First-principles data

Formula	Space group	Theory	Result
Nb2VW8	C2/m	DFT-r2SCAN	magnitude of the V quadrupole coupling constant 0.596 MHz; highest V NQR frequency 0.128 MHz
tetragonal OSeTh	P4/nmm, no. 129	DFT-r2SCAN	magnitude of the O quadrupole coupling constant 0.167 MHz; highest O NQR frequency 0.050 MHz; V_zz at the Se nucleus -3.17 ×10²¹ V/m²; selenium electric field gradient (EFG) asymmetry parameter 0.00
orthorhombic IrLaZn2	Cmcm, no. 63	DFT-r2SCAN	magnitude of the Zn quadrupole coupling constant 9.90 MHz; highest Zn NQR frequency 2.93 MHz
monoclinic ClFeLiMoO4	P21/m, no. 11	r2SCAN+U	magnitude of the Cl quadrupole coupling constant 16.8 MHz; highest Cl NQR frequency 8.47 MHz
orthorhombic CuNaTe3Th	Cmcm, no. 63	r2SCAN+rVV10	magnitude of the Cu quadrupole coupling constant 1.12 MHz; highest Cu NQR frequency 0.581 MHz; V_zz at the Th nucleus 4.84 ×10²¹ V/m²; thorium electric field gradient (EFG) asymmetry parameter 0.82; magnitude of the Th quadrupole coupling constant 364 MHz; highest Th NQR frequency 99.1 MHz
BaPdAs	P-6m2	r2SCAN+rVV10	magnitude of the As quadrupole coupling constant 96.6 MHz; highest As NQR frequency 48.3 MHz
tetragonal ordered BaIn2Ga1.5Al0.5	P-4m2, no. 115	DFT-r2SCAN	magnitude of the Al quadrupole coupling constant 6.99 MHz; highest Al NQR frequency 2.10 MHz
Zr2ZnAl	Cmmm	DFT-r2SCAN	magnitude of the Zn quadrupole coupling constant 9.69 MHz; highest Zn NQR frequency 2.90 MHz; V_zz at the Al nucleus -2.58 ×10²¹ V/m²; aluminum electric field gradient (EFG) asymmetry parameter 0.01; magnitude of the Al quadrupole coupling constant 9.14 MHz; highest Al NQR frequency 2.74 MHz
SrCa2Ga	Cmcm	DFT-r2SCAN	magnitude of the Ga quadrupole coupling constant 20.4 MHz; highest Ga NQR frequency 11.4 MHz
orthorhombic B2MoTa	Amm2, no. 38	DFT-r2SCAN	magnitude of the Mo quadrupole coupling constant 1.64 MHz; highest Mo NQR frequency 0.439 MHz
orthorhombic B2FrO6Pa	Pmn21, no. 31	DFT-r2SCAN	magnitude of the B quadrupole coupling constant 2.99 MHz; highest B NQR frequency 1.51 MHz
HfCoZn	Cmcm	DFT-r2SCAN	magnitude of the Co quadrupole coupling constant 13.4 MHz; highest Co NQR frequency 2.67 MHz; V_zz at the Zn nucleus 8.16 ×10²¹ V/m²; zinc electric field gradient (EFG) asymmetry parameter 0.44; magnitude of the Zn quadrupole coupling constant 24.1 MHz; highest Zn NQR frequency 6.97 MHz
monoclinic Cl5CsLiPu	C2/c, no. 15	r2SCAN+U	magnitude of the Li quadrupole coupling constant 0.023 MHz; highest Li NQR frequency 0.013 MHz
BaPd2BiAs	P21/m	DFT-r2SCAN	magnitude of the Bi quadrupole coupling constant 252 MHz; highest Bi NQR frequency 41.9 MHz; V_zz at the As nucleus -13.0 ×10²¹ V/m²; arsenic electric field gradient (EFG) asymmetry parameter 0.21; magnitude of the As quadrupole coupling constant 97.8 MHz; highest As NQR frequency 49.3 MHz
rhombohedral Al2B2O7Sr	R-3c, no. 167	DFT-r2SCAN	magnitude of the Al quadrupole coupling constant 10.6 MHz; highest Al NQR frequency 3.19 MHz; V_zz at the B nucleus 2.72 ×10²¹ V/m²; boron electric field gradient (EFG) asymmetry parameter 0.00; magnitude of the B quadrupole coupling constant 2.67 MHz; highest B NQR frequency 1.33 MHz
La2Au3ZnSn4	P-4m2	DFT-r2SCAN	magnitude of the Zn quadrupole coupling constant 12.8 MHz; highest Zn NQR frequency 3.83 MHz
tetragonal MnO6RuZn	P42nm, no. 102	r2SCAN+U	magnitude of the Mn quadrupole coupling constant 16.5 MHz; highest Mn NQR frequency 4.60 MHz; V_zz at the Ru nucleus -12.0 ×10²¹ V/m²; ruthenium electric field gradient (EFG) asymmetry parameter 0.43; magnitude of the Ru quadrupole coupling constant 134 MHz; highest Ru NQR frequency 38.9 MHz
rhombohedral Au4LaMgSn2	R-3m, no. 166	DFT-r2SCAN	magnitude of the Mg quadrupole coupling constant 3.85 MHz; highest Mg NQR frequency 1.15 MHz; V_zz at the Sn nucleus 2.64 ×10²¹ V/m²; tin electric field gradient (EFG) asymmetry parameter 0.00
monoclinic C14H12CoN4O2	C2/c, no. 15	r2SCAN+rVV10	magnitude of the O quadrupole coupling constant 5.95 MHz; highest O NQR frequency 1.78 MHz
orthorhombic K2Na2Sb2F10·3H2O	Cmcm, no. 63	DFT-r2SCAN	magnitude of the Na quadrupole coupling constant 0.822 MHz; highest Na NQR frequency 0.466 MHz; V_zz at the Sb nucleus -27.7 ×10²¹ V/m²; antimony electric field gradient (EFG) asymmetry parameter 0.16; magnitude of the Sb quadrupole coupling constant 364 MHz; highest Sb NQR frequency 109 MHz
scheelite HoO4V	-	DFT-r2SCAN	magnitude of the O quadrupole coupling constant 1.93 MHz; highest O NQR frequency 0.549 MHz
orthorhombic Hg6InNa	Cmmm, no. 65	DFT-r2SCAN	magnitude of the In quadrupole coupling constant 39.4 MHz; highest In NQR frequency 6.10 MHz
orthorhombic AlTiV6	Amm2, no. 38	DFT-r2SCAN	magnitude of the Al quadrupole coupling constant 2.61 MHz; highest Al NQR frequency 0.725 MHz
tetragonal B2Rh2Y	I4/mmm, no. 139	DFT-r2SCAN	magnitude of the B quadrupole coupling constant 0.805 MHz; highest B NQR frequency 0.402 MHz